DFT results

crystal & symmetry & theory & result \\
\hline
Na$_{2}$Cu$_{2}$CaBi$_{2}$ & R$\bar{3}$m, rhombohedral & hybrid DFT (HSE06) & ΔE$_{f}$ -0.4 eV per atom \\
CoRu$_{8}$ & I4/mmm, tetragonal & SevenNet-0 (machine-learned potential) & min. optical phonon freq. at Γ (imag. as negative) -73.65 cm⁻¹ \\